Calculated properties

formula	space group	theory	net magnetic moment [μB/atom]
LiPdMoF6	P42nm	r2SCAN+U	0.11
Sr₂CrCl₆	C2/m	r2SCAN+rVV10	0.00